Within SevenNet-0 (machine-learned potential), zirconium tantalum nitride (Zr₃TaN) (space group No. 221) (remark: without LO-TO splitting) is found to have a highest-frequency Γ mode without LO–TO splitting of 422 cm-1.
Within r²SCAN, HgZn4S5 (space group I-4) (+1.6% biaxial strain in the (001) plane) (remark: without LO-TO splitting) is found to have a highest-frequency Γ mode without LO–TO splitting of 319 cm-1.